When TiIr5 (space group Cmmm) is calculated with DFT-PBEsol, the elastic Debye temperature is 445.9 K.

We ran DSH on substitutional Br on the S site (Br_S) (3-fold site) in monoclinic NaH2S2O4 (space group #5) (on 1 of 8 sublattice sites) (remark: doubtful) and found that its computed widest gap near the Fermi level is 4.619 eV.

We ran Stillinger-Weber (force field) on orthorhombic ordered Cd0.25Zn0.75S0.75Te0.25 (space group #44) and found that its bulk modulus is 78 GPa.

We ran DFT-PBEsol on the (100) face of tetragonal WPd3 (space group #139) (7.7 Å thick film) and found that its density of states within about 0.2 eV of the Fermi level is 0.767 states/eV per atom.

We ran DFT (r2SCAN) on the (010) face of orthorhombic Zr5TiZn6 (space group #65) (20.7 Å thick film) and found that its density of states within about 0.2 eV of the Fermi level is 0.502 states/eV per atom.

We ran DFT-PBEsol on a sheet of Re2SSeTe2 (remark: doubtful: the cell isn't fully relaxed) and found that its ionization energy is 4.93 eV.

When a neutral Ba vacancy (V_Ba) in hexagonal BaNi3Zn2 (space group #191) (36-atom supercell, elemental reference states) is calculated with DFT (r2SCAN), the formation energy is 1.26 eV.

When the (10-10) surface of GaSiO3 (space group P-31m) (8.1 Å film) is calculated with hybrid DFT (HSE06), the surface energy is 1.26 J/m².

When orthorhombic CaPbGeO4 (space group #43) is calculated with BEEF-vdW, the formation energy is -2.06 eV per atom.

When the (10-10) surface of MgLaPd2Ge2 (space group P-3m1) (7.5 Å film) is calculated with r2SCAN+SOC, the surface energy is 1.43 J/m².

We ran DFT (LDA) on substitutional Mo on the W site (Mo_W) (15-fold site) in orthorhombic W3CoB3 (space group #63) (on 1 of 18 sublattice sites) and found that its density of states within about 0.4 eV of the Fermi level is 0.433 states/eV per atom.

When substitutional Ag on the Pb site (Ag_Pb) in tetragonal PtPb2 (space group #140) (on 1 of 16 sublattice sites) is calculated with WC (remark: doubtful: it includes the strain energy of another functional's geometry), the substitution energy is 0.42 eV.